Simulation summary

[PBEsol] magnesium zinc oxide Mg5ZnO6 (No. 187), biaxially strained by +2% in the (11-20) plane: lowest optical phonon at the zone centre (negative if imaginary) = 110.9 cm⁻¹, mean lattice thermal conductivity at 300 K = 23.43 W/(m K), lattice thermal conductivity across the c axis at 300 K = 23.91 W/(m K), lattice thermal conductivity along the c axis at 300 K = 22.45 W/(m K), mean lattice thermal conductivity at 300 K with a single isotope of each element = 24.24 W/(m K)
[PET-OMAD-S (machine-learned potential)] Ag4LaY (F-43m): lowest optical phonon at the zone centre (negative if imaginary) = 55.50 cm⁻¹
[r2SCAN] YCsTeSe (No. 160), at the lattice parameters of CsAcTeSe: lowest optical phonon at the zone centre (negative if imaginary) = 37.51 cm⁻¹, mean electronic relative permittivity = 5.021, long-wavelength refractive index (mean over directions) = 2.241, birefringence (extraordinary less ordinary index) = -0.283
[r2SCAN+rVV10] TiMo2S3Se3 (No. 146): lowest optical phonon at the zone centre (negative if imaginary) = -72.69 cm⁻¹
[EAM (force field)] Co7Al2 (P-3m1): lowest optical phonon at the zone centre (negative if imaginary) = 105.0 cm⁻¹
[SevenNet-0 (machine-learned potential)] lutetium ruthenium silver carbide Lu2RuAgC (No. 123): lowest optical phonon at the zone centre (negative if imaginary) = -79.16 cm⁻¹
[PBEsol] Mo-Nb-Pd compound MoNb6Pd (No. 139): lowest optical phonon at the zone centre (negative if imaginary) = 127.6 cm⁻¹, resistivity from phonons at 300 K (in the basal plane) = 19.29 μΩ cm, resistivity from phonons at 300 K (along c) = 30.72 μΩ cm, electron-phonon coupling constant λ = 0.442, electrons' mean free path at 300 K = 5.726 nm
[PBEsol] CaSrNCl (No. 187): lowest optical phonon at the zone centre (negative if imaginary) = 49.45 cm⁻¹, mean electronic relative permittivity = 4.780, long-wavelength refractive index (mean over directions) = 2.186, birefringence (extraordinary less ordinary index) = -0.103
[PBEsol] AlB2P3 (No. 156), at a pressure of 4 GPa: lowest optical phonon at the zone centre (negative if imaginary) = 100.8 cm⁻¹
[MEAM (force field)] Pt-Ni compound Pt7Ni (No. 225): lowest optical phonon at the zone centre (negative if imaginary) = 82.47 cm⁻¹
[HISS] LaPd2Si (R-3m), on the lattice of LaPd2Ga: lowest optical phonon at the zone centre (negative if imaginary) = 76.93 cm⁻¹
[MACE-MPA-0 (machine-learned potential)] ilmenite-type MnTiO3 (remark: not the ground state): lowest optical phonon at the zone centre (negative if imaginary) = 151.4 cm⁻¹
[HSE06] Ti3Rh (Pm-3m) (remark: doubtful): lowest optical phonon at the zone centre (negative if imaginary) = -28.90 cm⁻¹
[rev-vdW-DF2] potassium gallium tin sulfide KGaSnS4 (No. 82): lowest optical phonon at the zone centre (negative if imaginary) = 67.00 cm⁻¹
[HSE06+D3] strontium calcium iodide SrCaI4 (No. 10), biaxially strained by +2% in the (100) plane: lowest optical phonon at the zone centre (negative if imaginary) = 34.47 cm⁻¹
[r2SCAN] M'-type gadolinium tantalate, sheared by +3% between the [010] and [100] axes: lowest optical phonon at the zone centre (negative if imaginary) = 105.9 cm⁻¹
[PBEsol] copper iridium silicide Cu3Ir4Si2 (No. 164): lowest optical phonon at the zone centre (negative if imaginary) = 92.28 cm⁻¹
[MACE-MPA-0 (machine-learned potential)] Nb-Co-In compound Nb3Co2In3 (No. 189): lowest optical phonon at the zone centre (negative if imaginary) = -35.60 cm⁻¹
[r2SCAN] W-Ni compound W2Ni (No. 140): lowest optical phonon at the zone centre (negative if imaginary) = 89.91 cm⁻¹
[HSE06] L12 AgPt3, uniaxial ε_[110] = +2%, ε⊥ = 0: lowest optical phonon at the zone centre (negative if imaginary) = 117.3 cm⁻¹
[HSE06] HgZn2Te3 (P3m1), +1.2% shear strain between [1-100] and [11-20]: lowest optical phonon at the zone centre (negative if imaginary) = 27.58 cm⁻¹
[LDA] potassium metagallate (No. 194): lowest optical phonon at the zone centre (negative if imaginary) = 71.71 cm⁻¹, mean electronic relative permittivity = 3.768, long-wavelength refractive index (mean over directions) = 1.941, birefringence (extraordinary less ordinary index) = -0.093
[r2SCAN] ZnSrBaTeO6 (No. 216): lowest optical phonon at the zone centre (negative if imaginary) = -59.16 cm⁻¹
[PET-OMat-S+D3(BJ) (machine-learned potential)] sulphur (No. 154) (remark: doubtful: it relaxed to a cell whose proportions differ from the given one's by over 8%): lowest optical phonon at the zone centre (negative if imaginary) = 35.59 cm⁻¹
[PBEsol] InB3P2As2 (No. 156): lowest optical phonon at the zone centre (negative if imaginary) = 28.62 cm⁻¹
[r2SCAN] Si2CSn (No. 42): lowest optical phonon at the zone centre (negative if imaginary) = 141.1 cm⁻¹
[PBEsol] hafnium zirconium vanadium nitride HfZr2VN4 (No. 187): lowest optical phonon at the zone centre (negative if imaginary) = 113.4 cm⁻¹, resistivity from phonons at 300 K (in the basal plane) = 94.32 μΩ cm, resistivity from phonons at 300 K (along c) = 37.63 μΩ cm, electron-phonon coupling constant λ = 0.600, electrons' mean free path at 300 K = 2.665 nm
[HISS] W-Mo compound W2Mo (No. 63): lowest optical phonon at the zone centre (negative if imaginary) = 127.1 cm⁻¹
[PBEsol] NiWO4 (P2/c), +1% biaxial strain in the (001) plane (remark: not the ground state): lowest optical phonon at the zone centre (negative if imaginary) = 96.03 cm⁻¹
[HSE06] Ti3ZnC (P63/mmc): lowest optical phonon at the zone centre (negative if imaginary) = 140.8 cm⁻¹
[r2SCAN] Mg2CdZnO4 (I-42m): lowest optical phonon at the zone centre (negative if imaginary) = 130.2 cm⁻¹, mean lattice thermal conductivity at 300 K = 21.94 W/(m K), lattice thermal conductivity across the c axis at 300 K = 24.78 W/(m K), lattice thermal conductivity along the c axis at 300 K = 16.26 W/(m K), mean lattice thermal conductivity at 300 K with a single isotope of each element = 23.17 W/(m K)
[PBEsol] Zr2Ti3VO2 (Imm2): lowest optical phonon at the zone centre (negative if imaginary) = 139.9 cm⁻¹